Q: What does harmonic transition-state theory on rev-vdW-DF2 give for the reaction SiH3SiH2SiH2* → SiH3SiH2* + SiH2* on Co/Si-terminated CoSi2(110) (remark: this method missed its lab check on barriers; a bond is so stretched that an adsorbate may be little more than its pieces; the barrier may be far too high, as the path may not begin at the reactant's lowest pose)?
A: The 200 °C forward rate constant, log10(k/s⁻¹) is 4.9, the 300 °C forward rate constant, log10(k/s⁻¹) is 6.3, the 400 °C forward rate constant, log10(k/s⁻¹) is 7.3 and the log10 of the reverse reaction rate per site in s⁻¹ at unit coverages and 300 °C is 3.2.

Task: estimate the ωB97M-V/C-PCM//B3LYP-D4 result for the aqueous cleavage of the Ge-Ge bond of Ge(GeH3)(OH)2-GeH3 (a cluster model of germanium) by HF (1 further explicit water, etchant at 1 mol/L, direct path with no adduct) (remark: this method missed its lab check; ωB97M-V's barriers for Ge and SiGe are far above those from measured etch rates).
Answer: largest free energy barrier at 25 °C measured from the reactants or any preceding minimum 192.3 kJ mol⁻¹ and common logarithm of the transition-state theory (TST) rate per bond per second in 1 molar etchant at 25 °C -20.9